First-principles data

1. bare β-Si₃N₄ (0001) surface, surface Si atom (bonded to 3 N, and to N of the adsorbate; 0.3 Å below the adsorbate-free surface's top heavy atom) beside intact adsorbed N2O, 0.67 nm⁻² coverage: PBEsol ΔSCF on r2SCAN+rVV10 geometries (remark: its lab check passed, but had no case like this; the surface is metastable, as it has a lower form) binding energy E_b of the silicon 2p3/2 level with respect to the vacuum level of the surface without adsorbates (calibrated to one measured line) 107.24 eV, Si 2p3/2 binding energy shift relative to the substrate peak 0.52 eV